Simulation summary

The (11-20) surface of CaMg5As4 (space group P-3m1) (4.3 Å film) was studied in r2SCAN+D4, where its electron affinity equals 3.07 eV. the SrCuBiSe$_3$(010) surface (space group P2$_1$/m) (4.1 Å thin film) was studied in PBEsol, where its electron affinity equals 3.28 eV. Within r²SCAN, the (11-20) surface of CsYCdBr6 (space group P312) (14.3 Å film) is found to have an electron affinity of 3.50 eV. Within HSE12s, the (100) surface of ZnGeO3 (space group Pnma) (10.1 Å film) is found to have an electron affinity of 4.18 eV. Within HISS, the CrBr$_2$(001) surface (space group P4$_2$/mnm) (9.4 Å thin film) is found to have an electron affinity of 3.68 eV. A two-dimensional (2D) nanosheet of BiRhBr$_6$ (space group C2) (3 monolayers) was studied in r2SCAN+D3(BJ), where its electron affinity equals 4.99 eV. The (100) surface of CdSnWO6 (space group P42nm) (7.3 Å film) was studied in HISS, where its electron affinity equals 4.65 eV. Within r²SCAN, the RbSnCl$_2$I(001) surface (space group P2$_1$/m) (8.2 Å thin film) is found to have an electron affinity of 2.87 eV. A sheet of TiMo4S8Se2 was studied in HSE06 (remark: doubtful), where its electron affinity equals 5.83 eV. Within HSE06, the (100) surface of ZnIn2GeN4 (space group I-42m) (7.1 Å film) is found to have an electron affinity of 6.06 eV. Within HSE06, the K$_2$VCl$_3$F(010) surface (space group Immm) (9.8 Å thin film) (remark: not the ground state) is found to have an electron affinity of 1.41 eV. A two-dimensional (2D) nanosheet of InGa$_3$Se$_3$S (space group Pm) (layer number N = 1) was studied in PBEsol+D3(BJ), where its electron affinity equals 4.12 eV. Within HISS+SOC, the BaBiS$_2$F(100) surface (space group P4/nmm) (10.5 Å thin film) is found to have an electron affinity of 4.73 eV. the BeHgS$_2$(110) surface (space group I$\bar{4}$2d) (7.7 Å thin film) was studied in HSE06, where its electron affinity equals 3.62 eV. Within HSEsol, a (11$\bar{2}$0) thin film of Sr$_2$AsI (about 9 Å thick, orientation given in the ordered crystal's axes, with nitrogen in place of the outermost arsenic) is found to have an electron affinity of 1.43 eV. Within PBEsol, the Lu$_2$Zr$_2$O$_7$(110) surface (space group C2/m) (10.9 Å thin film) is found to have an electron affinity of 3.11 eV.